DFT results

r²SCAN molecular dynamics run on initially bare Mo(110), then modified (added F: 1.2 per nm²), recoil ejection of Mo from the surface, kick along the outward normal to the Mo atom, which has 10 Mo-Mo and 1 Mo-F bonds to the surface and lies 1.48 Å below the highest atom, 0.84 nm² cell at 0 K, one trajectory after a recoil of 8.21 eV finished: Mo rise (t = 137.67 fs) = 3.53 Å, Mo rise (t = 176.9 fs) = 4.03 Å, Mo rise (t = 225.93 fs) = 4.53 Å